First-principles data

compound  system  theory  remark  result
free pair of neutral neon and tellurium atoms  lowest electronic state found, spin-unrestricted  scalar-relativistic r2SCAN  -  net unpaired electron count at an internuclear distance of 1.8 Å 0.00; net unpaired electron count at an internuclear distance of 2 Å 0.00; net unpaired electron count at an internuclear distance of 2.2 Å 2; net unpaired electron count at an internuclear distance of 2.4 Å 2; net unpaired electron count at an internuclear distance of 2.6 Å 2; net unpaired electron count at an internuclear distance of 2.8 Å 2
reaction Al(Me-amd)(C2H5)* → Al(Me-amd)* + C2H5* on Al-terminated RuAl(100)  Me-amd: N,N'-dimethylacetamidinate  RPBE//rev-vdW-DF2  this method puts whole depositions too far uphill  energy of reaction with all species adsorbed separately 0.37 eV
Hf(NMe2)4 adsorbed on β-Si3N4(0001) with 6.0 OH and 6.0 NH per nm²  coverage 0.67 per nm², reacted: HfC8H25N4 (with H from the surface, on O)  ωB97M-V//r2SCAN+rVV10  not checked against measurements; the surface is metastable, as it has a lower form; other products may be lower  reactive adsorption energy from the gas (negative if exothermic) -2.13 eV
clean anatase TiO2(101)  C atom (in C5HF6O2; bonded to O and 2 C; one of 2 alike) of reacted hexafluoroacetylacetone (enol) (split into C5HF6O2 (on Ti) and H (on O)), coverage 0.86 per nm²  r2SCAN ΔSCF on r2SCAN+rVV10 geometries  not checked against measurements; other products may be lower; less sure, as electrons probably drifted into a level that the hole pulls down  change in carbon 1s binding energy from that of carbon bonded to O and 2 C in gaseous hexafluoroacetylacetone at heavy-atom distances of 1.31, 1.36 and 1.52 Å -1.42 eV; final-state (screening) part of the C 1s shift (relative to C bonded to O and 2 C in gaseous Hhfac, 1.31, 1.36 and 1.52 Å from its heavy neighbours) -1.47 eV